Calculated properties

We ran r2SCAN meta-GGA on Nb2W3B2 (C2/m, #12) and found that its unscreened plasma frequency is 3.70 eV, its √⟨v_F²⟩ is 4.55 ×10⁵ m/s, its resistivity–mean free path product (ρλ) is 18.1 ×10⁻¹⁶ Ω m², its ωp,min is 3.49 eV, its largest intraband plasma frequency is 4.04 eV and its figure of merit ρλ along the optimal transport axis is 15.8 ×10⁻¹⁶ Ω m².
We ran r2SCAN meta-GGA on NaIrF6 (R-3, #148) and found that its NN Ir–F separation is 1.89 Å and its NN Na–F separation is 2.28 Å.